First-principles data

## orthorhombic LuCuO<sub>3</sub> (space group No. 62)
r2SCAN results
c<sub>v</sub> at 298 K: 0.338 J/g·K

## MgCdZn2O4 (space group I-42m)
r2SCAN results
c<sub>v</sub> at 298 K: 0.478 J/g·K